First-principles data

compound & space group & case & method & surface energy [J/m2] \\
\hline
intermetallic Fe$_2$Al(0001) slab & No. 164 & 5.1 Å thick film & PBEsol+SOC & 2.83 \\